DFT results

HSE06 predicts that the point defect Se$_\text{O}$ (site 1 of 3) in γ-Ti$_3$O$_5$ (1 in 20) (remark: doubtful: the average over energy may be far from the value at the Fermi level itself, and can even change the other way) has a N(E) within ~0.4 eV of E$_F$ of 0.256 states/eV per atom.
HSE06 gives FrK$_2$Ag$_3$Bi$_2$ [No. 166] a Hill-averaged shear modulus G$_H$ of 9.58 GPa, a VRH Young's modulus of 24.09 GPa, a c$_{11}$ of 29.56 GPa, a c$_{12}$ of 10.46 GPa, a c$_{13}$ of 11.46 GPa and a c$_{33}$ of 23.60 GPa.
optB88-vdW predicts that the (10-10) surface of Y6GaSn2 [P-62m] (7.1 Å film) has a N(E) within ~0.2 eV of E$_F$ of 1.574 states/eV per atom.
HSE06 gives a Co$_4$Pd(11$\bar{2}$0) slab [No. 166] (7.6 Å film) a work function of 4.4 eV.
r2SCAN predicts that the point defect Ir$_\text{Te}$ in α-TeO$_2$ [No. 92] (1 in 8) has a net magnetic moment of the simulation cell (spin only) of 1 μ_B and a largest atomic spin magnetic moment of 0.523 μ_B.
PBEsol gives PdNiSn4 [P4/mmm] (remark: without LO-TO splitting) a highest Γ-point phonon frequency of 175 cm⁻¹.
HSE06 gives In$_4$Si [No. 2] a volume per atom of 25 A^3/atom.
BEEF-vdW gives the point defect Va$_\text{Ca}^{×}$ (site 1 of 2) in Ca$_4$MgSe$_5$ [No. 166] (30-atom cell, from the pure elements) (remark: doubtful: it includes the strain energy of another functional's geometry) an E$_{form}$ of 6.3 eV.
PBEsol gives Mo substituting for Al in ZnAl2O4 spinel [Fd-3m] (1 in 8) a ΔE$_{sub}$ of 5.2 eV.
r2SCAN gives a neutral Hf-on-Fe antisite in Hf3Ru4Fe [P4/mmm] (32-atom cell) a N(E) within ~0.4 eV of E$_F$ of 0.257 states/eV per atom, a spin polarization near the Fermi level of 14.25 %, a net magnetic moment of the simulation cell (spin only) of 13.5 μ_B and a largest atomic spin magnetic moment of 3.506 μ_B.
HSE06 gives the point defect Va$_\text{C}^{×}$ (site 2 of 3) in Ti$_3$Nb$_2$Al$_2$C$_3$ [No. 160] (40-atom cell, from the pure elements) (remark: doubtful: it includes the strain energy of another functional's geometry) an E$_{form}$ of 2.6 eV.
MS2 predicts that the point defect Ge$_\text{Ti}$ in HfZrTi$_2$N$_4$ [No. 123] (1 in 8) (remark: doubtful: it includes the strain energy of another functional's geometry) has a ΔE$_{sub}$ of 5.1 eV.
r2SCAN predicts that Co11IrPd12 [P3m1] has an a of 5.347 Å and a c lattice constant of 12.87 Å.
DSH gives half-Heusler TiCoAs [No. 216] a theoretical electronic band gap of 1.3 eV.
PBEsol gives TiSb$_2$P$_2$ [No. 38] an average bond length from Sb to its 2 closest atoms of 2.616 Å.
HSE06 gives the point defect Ta$_\text{Cu}$ in MgCu$_2$SiS$_4$ [No. 31] (1 in 8) an a of 7.588 Å, a b lattice parameter of 6.553 Å, a c lattice constant of 6.204 Å, a mean dopant-site bond length (CN = 4) of 2.414 Å and a volumetric strain based on volume per atom of 1.614 %.